crystal & symmetry & case & theory & remark & result \\
\hline
fergusonite NbLaO4 & - & Y substituting for Nb, 1 in 4 & PBEsol & - & net spin moment of the cell 2 μB; largest spin moment on one atom 0.379 μB \\
RuAl2 & Fddd & Ca substituting for Ru, 1 in 8 & HSE06 & doubtful & net spin moment of the cell 0.000 μB \\
PuNa3O4 & Fmmm, No. 69 & neutral missing Na atom (site 3 of 3), 32-atom cell & PBEsol & - & net spin moment of the cell 11 μB; largest spin moment on one atom 2.410 μB \\
trigonal Cs3Sb2Cl9 & P-3m1, No. 164 & Cd substituting for Sb, 25% Cd & LDA & doubtful & net spin moment of the cell 0.283 μB; largest spin moment on one atom 0.031 μB \\
Cr2MnSe4 & P-1, No. 2 & neutral missing Mn atom, 28-atom cell & r2SCAN & doubtful: the moment doesn't fit the electron count, so bands are partly filled on this k-mesh & net spin moment of the cell 3.626 μB; largest spin moment on one atom 4.048 μB \\
Sc2VO5 & I-4 & Sb substituting for V (4-fold site), 1 in 5 & r2SCAN+rVV10 & - & net spin moment of the cell 5 μB; largest spin moment on one atom 1.006 μB \\
Al4SrO7 & C2/c, No. 15 & Te substituting for Al (site 1 of 2), 1 in 8 & r2SCAN & - & net spin moment of the cell 1 μB \\
RuLa2SrO6 & R-3, No. 148 & neutral missing La atom, 30-atom cell & TPSS & - & net spin moment of the cell 9 μB; largest spin moment on one atom 1.981 μB \\
ZnCu2SiS4 & Pmn21, No. 31 & Sb substituting for Si, 1 in 4 & PBEsol & - & net spin moment of the cell 0.905 μB; largest spin moment on one atom 0.121 μB \\
rhombohedral LaAlO3 & R-3c & Pd substituting for Al, 1 in 8 & r2SCAN+rVV10 & - & net spin moment of the cell 1 μB; largest spin moment on one atom 0.648 μB \\
pyrite-type SiN2 & - & Cd substituting for Si, 6.25% Cd & EV93 & - & net spin moment of the cell 1.998 μB; largest spin moment on one atom 0.217 μB \\
Al3In3N5P & Cm, No. 8 & neutral missing N atom (site 1 of 5), 36-atom cell & PBEsol & doubtful & net spin moment of the cell 0.332 μB; largest spin moment on one atom 0.016 μB \\